First-principles data

formula	system	functional	remark	+1/-1 ionization level above the VBM of bixbyite In2O3 [eV]
H interstitial near the amorphous Al2O3/bixbyite In2O3(001) interface	0.6 Å deep in the amorphous Al2O3 measured from interface #2, number of bonds: 1 to O for charge +1 e, 2 to Al for charge -1 e	HISS	one site in one model; one charge is only metastable; its depth differs with its charge; the same calculation in HSE06 missed its lab check	4.66